Computed values

| crystal | space group | system | measured | theory | result |
|---|---|---|---|---|---|
| Ra2MoO5 | P1 | - | - | DFT-HSE06 | calculated energy gap 3.86 eV |
| monoclinic FeAsO4 | P21/c | - | density = 4.32 g/cm³ (monoclinic, single crystal, specific gravity) | r2SCAN+rVV10 | theoretical density 4.37 g/cm^3; decomposition energy (negative if stable) 21 meV/atom; cohesion energy 4.73 eV/atom |
| La2FeGaO6 | P21/c | - | - | DFT-r2SCAN | largest atomic magnetic moment 3.82 μ_B; energetic preference for ferromagnetism over the lowest-lying alternative ordering -227 meV per magnetic atom |
| perovskite LaTmO3 | - | - | - | DFT-r2SCAN | static dielectric constant κ 31.4 |
| Cs2SnF6 | P-3m1 | - | - | DFT-HSE06 | calculated smallest direct gap 8.05 eV; calculated SOC-corrected band gap 8.00 eV |
| Hf2CuGa3 | Cm | (31-2)-oriented surface | - | DFT-r2SCAN | surface energy per unit area 1.73 J/m² |
| Zr2TiO6 | P42/mnm | point defect In_Ti | - | the study of a defect (r2SCAN, against HSE06's band edges, with one trapped carrier's self-interaction removed) | E_f(defect) at EF = (EV + EC)/2 for the most favorable chemical potentials 0.34 eV |
| Ba3Au3Zn | C2/m | - | - | r2SCAN+rVV10 | formation energy -0.66 eV/atom |